Calculated properties

| compound | symmetry | system | theory | remark | min. optical phonon freq. at Γ (imag. as negative) [cm⁻¹] |
|---|---|---|---|---|---|
| zinc-blende HgSe | - | +4.5% biaxial strain in the (001) plane | PET-OMAD-S (machine-learned potential) | - | 110.0 |
| ZrTiN2 | P4/mmm | +1% uniaxial strain along [001], other dimensions held | DFT-PBE | - | 216.0 |
| YScAlN3 | P3m1, trigonal | - | PET-OMAD-S+D3(BJ) (machine-learned potential) | - | 149.4 |
| LiAlI4 | P-4m2 | - | PBE+D3(BJ) | - | 15.32 |
| CaZrO3 | R-3, rhombohedral | - | MACE-MPA-0+D3(BJ) (machine-learned potential) | - | 155.0 |
| CuCo5Te8 | F-43m, cubic | - | PET-OMat-S (machine-learned potential) | - | 83.08 |
| KTiAsCl2 | P-6m2, hexagonal | - | PET-OMat-S (machine-learned potential) | - | 73.38 |
| monoclinic NaOH | P2_1/m, monoclinic | - | DFT-PBEsol | - | -361.6 |
| cubic CsO4Cl | - | +1.6% biaxial strain in the (001) plane | DFT-PBE | doubtful: the result may owe much to the strain of another method's geometry | -56.39 |
| 2H-WSe2 | P6_3/mmc, hexagonal | at 1.5 GPa | PBE+D3(BJ) | - | 30.89 |
| cuprite (Cu2O) | - | - | PET-OMAD-S (machine-learned potential) | - | 36.38 |
| CaZnO2 | R3m, rhombohedral | - | SevenNet-l3i5 (machine-learned potential) | - | 86.87 |